Calculated properties

| compound | space group | case | method | electron work function [eV] |
|---|---|---|---|---|
| hexagonal Zr4SnC2Sb (11-20) surface | P-6m2 | 6.7 Å film | HSE06 | 3.35 |
| monoclinic Sr2ZnGeN (010) surface | P21/m | 5.6 Å film | PBEsol | 2.64 |
| tetragonal CaPd2GaGe (100) surface | P4/nmm | 4.2 Å film | vdW-DF-cx | 3.50 |
| cubic MgZrCo2 (110) surface | Fm-3m | 6.5 Å film | LDA | 4.32 |